binary-encounter-Bethe (BEB) theory on G0W0 levels//ωB97X-D3(BJ) run on gaseous HfCl(NH2), name: amidochlorohafnium (remark: not checked against measurements; the spin-orbit correction may lower a closed shell slightly too much) finished: maximum total electron-impact ionization cross section = 12.1 Å², electron energy at the peak of the ionisation cross section = 62 eV
harmonic transition-state theory on rev-vdW-DF2 run on H transfer from CH3OH* to hfac* to form Hhfac* and CH3O* on the Rh(100) surface, Hhfac: hexafluoroacetylacetone (enol), hfac: hexafluoroacetylacetonate (remark: this method missed its lab check on barriers) finished: base-10 logarithm of the per-site reverse rate constant in s⁻¹ at 300 °C and unit coverages = 10.8